Simulation summary

According to r²SCAN, the (001) surface of CuAl in Pnma (ending in CuAl over CuAl) has an outer atoms move out from slab middle (Cu) of -0.16 Å and an outer atoms move out from slab middle (Al) of -0.26 Å.
According to r²SCAN, the weberite-type Pr₃NbO₇(101) surface (terminated by half a plane of O, with O and O beneath) has an outer atoms move out from slab middle (O) of -0.14 Å.
According to r²SCAN, the CaLa₅Y₆(001) surface in C2/m (terminated by half a plane of CaLa₂, with 3 Y beneath) has an outer atoms move out from slab middle (Ca) of 0.02 Å and an outer atoms move out from slab middle (La) of -0.17 Å.
According to r2SCAN+rVV10, the Nd₂TeS₂(0001) surface in P3̄m1 (S-terminated, with Nd beneath) has an outer atoms move out from slab middle (S) of 0.13 Å.
At the r²SCAN level, the (101) surface of NdPS in Pnma (ending in Nd over Nd and S) shows an outer atoms move out from slab middle (Nd) of -0.32 Å.
According to r2SCAN+rVV10, the Bi-IV(101) surface (Bi-terminated, with Bi and Bi beneath) has an outer atoms move out from slab middle (Bi) of -0.22 Å.
At the r2SCAN+rVV10 level, the SnSiS₃(110) surface in P2₁/c (Sn-terminated, with 3 S beneath) shows an outer atoms move out from slab middle (Sn) of -1.86 Å.
According to r²SCAN, the MoNiP₂(101̄0) surface in P6₃/mmc (P-terminated, with MoNi beneath) has an outer atoms move out from slab middle (P) of 0.04 Å.
At the r²SCAN level, the (101) surface of Sr2RhO4 in I41/acd (ending in O over SrO and Rh) shows an outer atoms move out from slab middle (O) of 0.03 Å.
At the r²SCAN level, the (100) surface of calcium ferrite-type MgAl2O4 in Pnma (ending in O over Al) shows an outer atoms move out from slab middle (O) of 0.10 Å.
At the r²SCAN level, the Sc₅BSe₄(001) surface in I4/m (Sc₅BSe₄-terminated, with Sc₅BSe₄ beneath) shows an outer atoms move out from slab middle (B) of -0.23 Å and an outer atoms move out from slab middle (Se) of 0.20 Å.
According to r²SCAN, the Ba₃NF₃(101̄) surface in P2₁/m (F-terminated, with F and Ba beneath) has an outer atoms move out from slab middle (F) of -0.26 Å.
At the r²SCAN level, the (100) surface of Co2VSn in Fm-3m (ending in half a plane of Co over VSn) shows an outer atoms move out from slab middle (Co) of -0.36 Å.
According to r²SCAN, the Mn₂FeGe₃(110) surface in Cmmm (terminated by half a plane of MnGe, with Ge beneath) has an outer atoms move out from slab middle (Mn) of 0.10 Å and an outer atoms move out from slab middle (Ge) of -0.01 Å.
According to r²SCAN, the (001) surface of RbCuUS3 in Cmcm (ending in half a plane of RbCuS over S) has an outer atoms move out from slab middle (Rb) of -0.38 Å, an outer atoms move out from slab middle (S) of -0.04 Å and an outer atoms move out from slab middle (Cu) of -0.31 Å.
At the r²SCAN level, the (010) surface of Cd2OS in Cm (ending in Cd2OS over Cd2OS) shows an outer atoms move out from slab middle (S) of 0.38 Å and an outer atoms move out from slab middle (O) of -0.28 Å.